First-principles data

* Au<sub>2</sub>Cu<sub>3</sub>Pt<sub>2</sub> (space group P-1, No. 2), Zn on the Au site, 1/8 substitution: r2SCAN substitution energy -0.8 eV
* C<sub>2</sub>V<sub>3</sub> (space group R-3c, No. 167), neutral H interstitial defect, 40 atoms per supercell: rVV10 density of states within about 0.4 eV of the Fermi level 0.572 states/eV per atom
* In2Te5 (space group C2/m), sheet, 1 layer: HSE06+D3 cleavage energy 0.2 J/m2
* C14 Co<sub>2</sub>Ta, Sc on the Ta site, 1/12 substitution: r²SCAN+rVV10 density of states within about 0.4 eV of the Fermi level 1.173 states/eV per atom, spin polarisation near the Fermi level -16.57 %, net spin moment of the cell 36.03 μB, largest spin moment on one atom 1.673 μB